First-principles data

Task: estimate the MACE-MPA-0 (machine-learned potential) result for a neutral P monovacancy (V_P) in Ga2Al2PSb3 in No. 160 (32-atom host supercell, chemical potentials taken from the elemental phases).
Answer: ΔE_f 1.87 eV

Q: What does r2SCAN+D3(BJ) give for a neutral Zr antisite on the Hf site (Zr_Hf) in Hf2ZrSe6 in No. 12 (27-atom host supercell, chemical potentials taken from the elemental phases)?
A: The ΔE_f is -0.07 eV.

Task: estimate the DFT-PBE result for a neutral N antisite on the Al site (N_Al) in InGaAl2N4 in No. 111 (32-atom host supercell, chemical potentials taken from the elemental phases).
Answer: ΔE_f 8.61 eV

Task: estimate the DFT-PBE result for a neutral Ti monovacancy (V_Ti) in strontium titanate (SrTiO3) in No. 38 (30-atom host supercell, chemical potentials taken from the elemental phases) (remark: doubtful: it includes the strain energy of another functional's geometry).
Answer: ΔE_f 14.83 eV

Task: estimate the DFT-PBEsol result for a neutral In-on-As antisite (next to 3 Al and 1 In) in In3GaAlAs5 in Cm (30-atom cell, from the pure elements) (remark: doubtful).
Answer: ΔE_f 2.53 eV

Q: What does SevenNet-l3i5 (machine-learned potential) give for a neutral C vacancy in Hf2TiCN2 in I4/mmm (30-atom cell, from the pure elements)?
A: The ΔE_f is 2.03 eV.

Q: What does MACE-MPA-0 (machine-learned potential) give for a neutral As monovacancy (V_As) in luzonite-type In3GaAs4 in No. 215 (32-atom host supercell, chemical potentials taken from the elemental phases)?
A: The ΔE_f is 1.94 eV.

Q: What does DFT-PBEsol give for a neutral O vacancy in BaHfO2S in P4mm (30-atom cell, from the pure elements)?
A: The ΔE_f is 6.60 eV.